Simulation summary

* AsLaPt, (110) thin film, approximately 7 Å thick, indexed in the ordered unit cell, with Y on the outermost La sites: DFT-r2SCAN conduction band minimum below the vacuum level 3.93 eV
* vacancy-ordered double perovskite rubidium hexabromopalladate, (110)-oriented surface, 3.6 Å slab: DFT-r2SCAN conduction band minimum below the vacuum level 5.28 eV
* orthorhombic ordered Mg0.5Zn0.5Te (Pna2_1, #33), (010)-oriented surface, 13.3 Å slab: PBEsol+D3(BJ) conduction band minimum below the vacuum level 3.09 eV
* orthorhombic S2TeTl2 (Cmc2_1, #36), (110)-oriented surface, 5.9 Å slab: mTASK conduction band minimum below the vacuum level 1.66 eV
* iron(II) fluoride, (001) thin film, around 10 angstroms thick, outermost fluorine swapped out for chlorine: DFT-r2SCAN (remark: doubtful: the result may owe much to the strain of another method's geometry) conduction band minimum below the vacuum level 5.05 eV
* hexagonal AsAuCa (P6_3mc, #186), (11-20)-oriented surface, 8.8 Å slab: DFT-HSE06 conduction band minimum below the vacuum level 3.32 eV
* HfZr2Se2Te4 (Cm), sheet, 1 layer: r2SCAN+D3(BJ) conduction band minimum below the vacuum level 4.88 eV
* monoclinic strontium pyrotantalate (C2/m, #12), (110)-oriented surface, 11.2 Å slab: HSE12s+SOC conduction band minimum below the vacuum level 1.64 eV
* SrTiN2 (P4/nmm), (100) surface, 5.8 Å film: DFT-HSE06 conduction band minimum below the vacuum level 1.43 eV
* In4N3As (P3m1), (11-20) surface, 5.5 Å film: HISS conduction band minimum below the vacuum level 4.38 eV
* rhombohedral indium(III) telluride (R-3c, #167), (0001)-oriented surface, 6.7 Å slab: DFT (LDA) conduction band minimum below the vacuum level 5.31 eV
* trigonal MoPtS6Sn (P312, #149), nanosheet, number of layers: 1: HSE12s conduction band minimum below the vacuum level 5.55 eV
* rhombohedral yttrium(III) selenide (R-3c, #167), (10-11)-oriented surface, 8.8 Å slab: DFT-r2SCAN conduction band minimum below the vacuum level 4.28 eV
* CsLiPbSe2, (001) film, about 10 Å thick (on the ordered crystal's own axes): DFT (LDA) conduction band minimum below the vacuum level 2.61 eV
* monoclinic Cs2HPbSb (P2_1/m, #11), (010)-oriented surface, 9.3 Å slab: DFT-r2SCAN conduction band minimum below the vacuum level 2.45 eV
* Br6Ca2Mn, point defect Se_Br (next to 2 Ca and 1 Mn) in a sheet, on 1 of 18 sublattice sites: DFT (LDA) conduction band minimum below the vacuum level 6.11 eV
* rhombohedral SSb2Te2 (R-3m, #166), nanosheet, number of layers: 1: DFT (LDA) conduction band minimum below the vacuum level 4.45 eV
* BaSr2CrF8 (P-1), (110) surface, 10.6 Å film: DFT-PBEsol conduction band minimum below the vacuum level 2.43 eV
* Cu2GeS3 (Imm2), (010) surface, 5.5 Å film: DFT-HSE06 conduction band minimum below the vacuum level 4.60 eV
* hexagonal InSe2V (P-6m2, #187), (11-20)-oriented surface, 4.9 Å slab: HISS (remark: doubtful) conduction band minimum below the vacuum level 4.97 eV
* rhombohedral At2Pb (R-3m, #166), nanosheet, 3 ML: DFT-PBEsol conduction band minimum below the vacuum level 4.04 eV
* tetragonal BeCd3S4 (I-42m, #121), (100)-oriented surface, 11.2 Å slab: DFT-PBEsol conduction band minimum below the vacuum level 5.33 eV
* monoclinic BaIS (C2/m, #12), (010)-oriented surface, 9.5 Å slab: HSEsol+SOC conduction band minimum below the vacuum level 2.57 eV
* monoclinic Al2Ga2PSb3 (Cm, #8), (010)-oriented surface, 6.3 Å slab: DFT-PBEsol conduction band minimum below the vacuum level 4.77 eV